Calculated properties

In2GaAlN4 [#6], neutral V_{Ga} center, 32-atom cell by GGA-PBE => net spin moment of the cell 3.001 μB, largest spin moment on one atom 0.428 μB
W3MoS4Se4 [#187], P_{Se} center (site 1 of 2), 25% P by PBE+D3(BJ) (remark: doubtful) => net spin moment of the cell 0.308 μB, largest spin moment on one atom 0.097 μB
diamond-cubic Ge [Fd-3m], neutral Ge interstitial, 32-atom cell by GGA-PBE (remark: doubtful: the moment doesn't fit the electron count, so bands are partly filled on this k-mesh) => net spin moment of the cell 0.630 μB, largest spin moment on one atom 0.027 μB
TiSi2O6 [C2], F substituting for O (site 3 of 3), 1 in 24 by DFT-LDA => net spin moment of the cell 1 μB, largest spin moment on one atom 1.018 μB
chalcopyrite CuGaSe2 [I-42d], neutral Cu-on-Se antisite, 32-atom cell by GGA-PBE (remark: doubtful: the moment doesn't fit the electron count, so bands are partly filled on this k-mesh) => net spin moment of the cell 0.690 μB, largest spin moment on one atom 0.076 μB
SnPtS3Se [#156], As_{Se} center, under -0.8% of biaxial strain in the (0001) plane (on the ordered crystal's own axes), 1 in 4 by r2SCAN+D3(BJ) (remark: doubtful: the moment doesn't fit the electron count, so bands are partly filled on this k-mesh) => net spin moment of the cell 0.778 μB, largest spin moment on one atom 0.227 μB
LaYAl2O6 [#155], neutral V_{Y} center, 40-atom cell by GGA-PBE => net spin moment of the cell 2.984 μB, largest spin moment on one atom 0.251 μB
In3Ga3As5Sb [P3m1], neutral As vacancy (site 2 of 5), 48-atom cell by r2SCAN+D4 (remark: doubtful) => net spin moment of the cell 0.494 μB, largest spin moment on one atom 0.052 μB